DFT results

When an isolated [110] nanowire with a diameter of 0.93 nm, made of AlCo (#221) (longitudinal transport at 300 K, one 24-atom Al$_{12}$Co$_{12}$ unit per period) is calculated with r2SCAN on rescaled PBEsol geometries (remark: not checked against measurements), the ballistic Landauer conductance at μ − E$_{F}$ = -0.2 eV is 4.15 G₀, the ballistic Landauer conductance at μ − E$_{F}$ = -0.1 eV is 4.37 G₀, the ballistic Landauer conductance at μ − E$_{F}$ = +0.1 eV is 4.25 G₀ and the ballistic Landauer conductance at μ − E$_{F}$ = +0.2 eV is 3.25 G₀.
We ran PBE0-D4//rev-vdW-DF2 on gaseous InC4H13N2 in the saturated vapor over solid In2(C2H7N2)2(Me)4 (C2H7N2 has SMILES CN(C)[NH-]) (molecular crystal, P-1, Z = 1 per primitive cell, hypothetical packing taken from the Ga analogue) (remark: the same calculation in rev-vdW-DF2 missed its lab check on differences between like compounds; melting and decomposition are ignored; this method overstates metal-organics' vapor pressures, on average over tenfold; the real compound may be bridged, and far less volatile) and found that its mole fraction at the temperature giving a vapor pressure of 1 Torr is 6.6e-10.
When Rh on C's site in C (Fd-3m) is calculated with r2SCAN, the closest rhodium–carbon distance, charge state 0 is 1.82 Å, the magnitude of the Rh displacement from its lattice site for defect charge 0 is 0.11 Å, the closest rhodium–carbon distance, charge state -1 is 1.81 Å and the magnitude of the Rh displacement from its lattice site for defect charge -1 is 0.23 Å.
We ran optB88-vdW//rev-vdW-DF2 on MoO2(C2H4)I adsorbed on Mo(110) (remark: the same calculation in rev-vdW-DF2 missed its lab check) and found that its ΔE$_{f}$ (vs. Mo(s), CH$_{4}$(g), HI(g), H$_{2}$O(g), H$_{2}$(g)) is -3.69 eV.
When the reaction COOH(a) → CO$_{2}$(a) + H(a) on δ-Ni$_{2}$Si(100), Ni termination, b < a < c axis convention is calculated with harmonic transition-state theory on RPBE//rev-vdW-DF2, the log10(k$_{1}$/s⁻¹), forward step, T = 200 °C is 2.7, the log10(k$_{1}$/s⁻¹), forward step, T = 300 °C is 4.6, the log10(k$_{1}$/s⁻¹), forward step, T = 400 °C is 6.0 and the base-10 logarithm of the per-site reverse rate constant in s⁻¹ at 300 °C and unit coverages is 3.8.
When Rh-site Hf impurity at the 60° dislocation (b = 1/2⟨110⟩) in Rh (#225) (b = 1/2⟨110⟩, line direction ⟨110⟩, slip plane (111), defect spacing of 8.0 Å along the line) is calculated with RPBE on PBEsol geometries (remark: the same calculation in r2SCAN missed its lab check in other metals), the dislocation binding energy E$_{b}$ (E$_{b}$ > 0 means attraction) is 0.60 eV.
When NH$_{3}$-covered Ir(111) (surface cell area 1.03 nm²) is calculated with optB88-vdW//rev-vdW-DF2 (remark: at best metastable in rev-vdW-DF2), the average binding energy per adsorbate at 6.8 per nm², with negative meaning bound is -0.65 eV.
We ran PBEsol on r2SCAN geometries on tungsten impurity atoms dissolved in Al$_{2}$Cu (#140) (rich limits from the elemental reference phases or the onset of spontaneous vacancy formation, neglecting secondary compound phases) (remark: the same calculation in r2SCAN missed its lab check) and found that its Cu-rich equilibrium activation enthalpy of diffusion via V_Al, with its most stable site as the zero of energy is 2.18 eV and its equilibrium activation energy for diffusion by the Al vacancy mechanism, relative to its most stable site (Al-rich limit) is 2.54 eV.
We ran HSE06 + Boltzmann transport with a constant mean free path on GaHfNi (#189) (r2SCAN-relaxed structure) (remark: the same calculation in r2SCAN missed its lab check; may not be converged; so anisotropic that a polycrystal's value can lie far from the mean; numerically unsure, as it hardly conducts in one direction) and found that its 295 K ordinary Hall coeff. (low field, B along a, − for electrons, + for holes) is 0.009 ×10⁻¹⁰ m³/C, its low-field ordinary Hall coefficient R$_{H}$ at 295 K for B ∥ c is 8.08 ×10⁻¹⁰ m³/C and its low-field ordinary Hall constant at 295 K, averaged over field directions (positive if hole-like) is 2.70 ×10⁻¹⁰ m³/C.
We ran B2GP-PLYP-D3(BJ)//ωB97X-D3(BJ) on the dissociation of gaseous GeCl(OH) into GeCl and OH (remark: not checked against measurements) and found that its energy required to break the bond at T = 0 K is 4.45 eV.
We ran PBEsol on aluminum diffusion along the coincidence-site-lattice interface between copper (111) and nitrogen-terminated TiN(111) (4:3 coincidence cell, rotation angle 30°, TiN strained by -2.4% and -2.4%) (remark: the same calculation in r2SCAN missed its lab check; an idealized interface) and found that its segregation energy relative to the most stable site in bulk Cu (negative = favourable) is -0.63 eV.
When a Hf atom (bonded to 4 Br, and to 2 O of the surface) of intact adsorbed HfBr4 on amorphous SiO2 with 4.1 OH per nm² (coverage 0.69 per nm²) is calculated with HSE06 ΔSCF on r2SCAN+rVV10 geometries (remark: its lab check passed, but had no case like this; one small patch, and a learned potential made the glass; the surface is metastable, as it has a lower form; its calibration, in a metal, may not carry over; less sure for a transition metal in a compound), the binding energy E$_{b}$ of the hafnium 4f7/2 level with respect to the vacuum level of the surface without adsorbates (calibrated to one measured line) is 22.92 eV.
We ran HISS on a Ga-on-N antisite defect in GaN (total magnetic moment 1 μB for q = +3 and 2 μB for q = +2, metastable configuration at q = +2) (remark: one charge is never the lowest (negative U); one vibration describes it poorly; from an extrapolated curve; such barriers missed their lab check, and real ones can be far lower) and found that its height of the crossing point above the initial-state minimum in the configuration coordinate diagram, electron capture at q = +3 is 0.59 eV.
When the splitting of surface-bound PH into adsorbed hydrogen and phosphorus atoms on Co(0001) is calculated with r2SCAN+rVV10//rev-vdW-DF2 (remark: not checked against measurements), the reaction energy with each species adsorbed separately is -0.50 eV.
When the C interstitial in AsIn is calculated with DD-RSH-CAM (remark: a lower state may be missing; a further charge may be stable; this method missed its lab check), the highest stable charge state is 1 e and the lowest charge state that is stable is 0.00 e.
We ran r2SCAN on r2SCAN+rVV10 geometries on a free-standing (001) slab of polar orthorhombic (Pca21) HfO$_{2}$ with 6 cation layers (polar axis along c, 1×2 supercell (52 Å²) with 2 OH⁻ adsorbed on the positive surface and 2 H⁺ on the negative surface, 1 Ba substituting for Hf and 1 oxygen vacancy, dopants in the outermost cation layer of the positive polar surface) (remark: the same calculation in r2SCAN+rVV10 missed its lab check; the doped film is only metastable with the dopants in the middle; includes a lasting rearrangement of the host with the dopants in the middle) and found that its segregation energy from the film's middle (negative if favorable) is -2.461 eV per Ba.